Calculations on ZnSiN2 (P3m1) (at 3 GPa) with LDA yield a lowest Γ-point phonon frequency excluding acoustic modes (imaginary reported as negative) of 167.6 cm-1.
With PET-OMAD-S (machine-learned potential), we obtain for In2Al2PSbAs2 (C2) a lowest Γ-point phonon frequency excluding acoustic modes (imaginary reported as negative) of 54.56 cm-1.
With PBE, we obtain for TiGe (P63/mmc) a lowest Γ-point phonon frequency excluding acoustic modes (imaginary reported as negative) of 102.7 cm-1.
With LDA, we obtain for 2H-indium(III) arsenide a lowest Γ-point phonon frequency excluding acoustic modes (imaginary reported as negative) of 38.52 cm-1.